compound	symmetry	method	result
triclinic CuNpO5Sr	P-1	r²SCAN	CBM effective mass 3.50 mₑ
tetragonal O12ScSr4V3	I4/mmm	r2SCAN+U	net magnetic moment μ 0.10 μ_B/atom
trigonal Cd2Cs3F9Mn	P-3m1	r2SCAN+U shifted to the HSE06 gap	long-wavelength limit of the optical refractive index n∞ 1.58; optical dielectric constant 2.50; optical constant n at 589 nm 1.59; birefringence in the long-wavelength limit 0.000; birefringence Δn at 589 nm 0.000; Abbe number (νd) 63
orthorhombic Au2BiSb	Pmmn	r2SCAN+rVV10	Au–Au nearest-neighbor distance 2.77 Å; nearest-neighbour bond length d(Au–Sb) 2.86 Å; nearest-neighbour bond length d(Au–Bi) 3.01 Å
triclinic C18H8B2N4O4	P-1	r2SCAN+rVV10	C44 9.3 GPa; C55 7.4 GPa; C66 7.4 GPa; C14 -2.1 GPa; C15 6.3 GPa; C16 0.7 GPa
orthorhombic MnO6Pb2W	Pnma	r2SCAN+U	net magnetic moment μ 0.00 μ_B/atom
rhombohedral Cu4MgP2	R-3m	r²SCAN	bulk modulus B 107 GPa
orthorhombic Au6ScZn6	Immm	r²SCAN	G 28.2 GPa; elastic modulus (E) 78.1 GPa; Poisson's ratio 0.38; mass density 12.7 g/cm3; modulus of hydrostatic compression 109 GPa; universal elastic anisotropy index 0.70